Computed values

[r2SCAN on HSE06 geometries] zinc blende SiC, nearest-neighbor V_C–V_Si pair, 3C polytype, charge -1, spin 1/2, about Cs symmetry, nucleus: C with 3 Si at 1.79 to 1.80 Å, 3.3 Å from the atom with the most spin, mean of 2 alike: spin density integrated over the atom's Voronoi cell = 0.090 electrons
[DD-PBE0 on HSE06 geometries] Si, nearest-neighbor Al_Si–Fe_i pair, charge +1, spin 2, about Cs symmetry, nucleus: Si with 3 Si at 2.35 to 2.40 Å, 1 Al at 2.51 Å and 1 Fe at 2.61 Å, 2.61 Å from the atom with the most spin, mean of 2 alike: spin density integrated over the atom's Voronoi cell = 0.098 electrons
[r2SCAN on HSE06 geometries] monoclinic HfO2, Co_i, charge 0, spin 1/2, about C1 symmetry, nucleus: Hf with 7 O at 2.06 to 2.28 Å and 1 Co at 2.71 Å, 2.71 Å from the atom with the most spin: spin density integrated over the atom's Voronoi cell = -0.063 electrons
[r2SCAN on HSE06 geometries] Si2N2O (Cmc21), vacancy of O next to interstitial H, charge -2, spin 1/2, about C1 symmetry, nucleus: Si with 1 O at 1.65 Å and 3 N at 1.69 to 1.76 Å, 3.4 Å from the atom with the most spin: spin density integrated over the atom's Voronoi cell = 0.008 electrons
[DD-PBE0 on HSE06 geometries] α-quartz SiO2, nearest-neighbor B_Si–Mg_Si pair, charge 0, spin 1/2, about C1 symmetry, nucleus: Si with 4 O at 1.59 to 1.72 Å, 2.43 Å from the atom with the most spin: spin density integrated over the atom's Voronoi cell = 0.001 electrons
[DD-PBE0 on HSE06 geometries] beta-Si3N4 (P63/m), interstitial Fe, charge +2, spin 2, about Ci symmetry, nucleus: Si with 4 N at 1.72 to 1.78 Å, 3.47 Å from the atom with the most spin, mean of 2 alike, the 3rd highest in isotropic coupling's size of 3 such: spin density integrated over the atom's Voronoi cell = 0.002 electrons
[r2SCAN on HSE06 geometries] zinc blende Si0.5Ge0.5 (F-43m), H_i, an ordered alloy, charge 0, spin 1/2, about C3v symmetry, nucleus: Ge with 4 Si at 2.38 to 2.41 Å and 1 H at 2.69 Å, 3.86 Å from the atom with the most spin, mean of 3 alike (remark: this charge is never the stable one; probably depends on the cell's size; sensitive to the k-mesh): spin density integrated over the atom's Voronoi cell = 0.018 electrons
[r2SCAN on HSE06 geometries] ordered Hf0.5Zr0.5O2 (Pc), nearest-neighbor F_O–H_i pair, polar orthorhombic phase, Hf and Zr in alternate (001) planes, charge +1, spin 1/2, on the O site with 1 Hf and 2 Zr at a mean 2.11 Å, about C1 symmetry, nucleus: Zr with 6 O at 2.10 to 2.40 Å and 1 F at 2.20 Å, with the most spin (remark: this charge is never the stable one): spin density integrated over the atom's Voronoi cell = 0.413 electrons